Simulation summary

Task: estimate the transition-state theory on r2SCAN+rVV10 result for the reaction O-H* + Mo(NtBu)2(NMe2)2 → O-Mo(NtBu)2(NMe2)* + HNMe2 (Mo(NtBu)2(NMe2)2 = bis(tert-butylimido)bis(dimethylamido)molybdenum) at a full inhibitor layer of trimethoxy(propyl)silane (bound by Si(nPr)(OMe)3 + H* → SiC5H13O2* + CH4O; 2.8 per nm²) on non-crystalline SiO<sub>2</sub> with 4.1 surface OH groups per square nanometer (in-plane cell area 1.45 nm², pressure of the gas 10 Pa) (remark: not checked against measurements; from a constrained structure, not a true saddle; one patch of a glass that a learned potential made; the final products' energy is unknown; the slab has a lower form; with estimated vibrations).
Answer: log10 of the net rate per site in s⁻¹, ignoring competing reactions (150 °C) -57.4, log10 of the net rate per site in s⁻¹, ignoring competing reactions (250 °C) -48.0 and log10 of the net rate per site in s⁻¹, ignoring competing reactions (350 °C) -41.6